PBEsol on r2SCAN+rVV10 geometries run on freestanding ZrO2 membrane with (001) faces and 6 cation layers, derived from the polar oIII polymorph (Pca2_1), polar axis along c, 1×2 cell, OH⁻ added to the positive face and H⁺ to the negative face, 1 of each per 53 Å² cell (remark: not checked against measurements; sensitive to the arrangement of H) finished: difference in vacuum energy level, positively poled face minus negatively poled face = 1.15 eV
r2SCAN on r2SCAN+rVV10 geometries run on freestanding Hf0.5Zr0.5O2 membrane with (111) faces and 5 cation layers, derived from the polar oIII polymorph (Pca2_1), P_s along c, interleaved Hf and Zr atomic layers, double-sided H2O adsorption, 1 per side per 45 Å² cell (remark: not checked against measurements; sensitive to the arrangement of H) finished: difference in vacuum energy level, positively poled face minus negatively poled face = -1.74 eV
r2SCAN+rVV10 run on freestanding HfO2 membrane with (111) faces and 5 cation layers, derived from the polar oIII polymorph (Pca2_1), polar c axis, Cl⁻ adsorption on the positive face and H⁺ adsorption on the negative face, 1 of each per 45 Å² surface cell (remark: not checked against measurements; sensitive to the arrangement of H) finished: difference in vacuum energy level, positively poled face minus negatively poled face = 1.41 eV, ionisation potential shift relative to the clean slab (measured from the bulk valence band maximum, averaged over the two faces) = -0.17 eV